We ran PBEsol on r2SCAN geometries on Ni migration by the vacancy mechanism in ZrSi2 in Cmcm (on Zr's site, paired with a vacancy of Zr, axes c < a < b) (remark: not checked against measurements) and found that its E<sub>b</sub>(solute–vacancy), with E<sub>b</sub> > 0 for attraction is 0.51 eV.
We ran optB86b-vdW on r2SCAN geometries on vacancy-assisted Li migration in IrAl in Pm-3m, No. 221 (on Ir's site, paired with a vacancy of Ir) (remark: not checked against measurements; may not be converged with the cell's size) and found that its E<sub>b</sub>(solute–vacancy), with E<sub>b</sub> > 0 for attraction is -0.08 eV.
When vacancy-assisted Y migration in V<sub>2</sub>AlC in P6<sub>3</sub>/mmc, No. 194 (on Al's site, paired with a vacancy of Al) is calculated with PBEsol on r2SCAN geometries (remark: not checked against measurements; the host rearranges differently round the pair and the lone vacancy; in the lowest pair an atom of V has filled the Al vacancy and left its own site empty), the E<sub>b</sub>(solute–vacancy), with E<sub>b</sub> > 0 for attraction is 0.13 eV.
We ran RPBE on r2SCAN geometries on vacancy-assisted Fe migration in HfB<sub>2</sub> in P6/mmm, No. 191 (on Hf's site, paired with a vacancy of Hf) (remark: not checked against measurements; may not be converged with the cell's size) and found that its E<sub>b</sub>(solute–vacancy), with E<sub>b</sub> > 0 for attraction is -0.05 eV.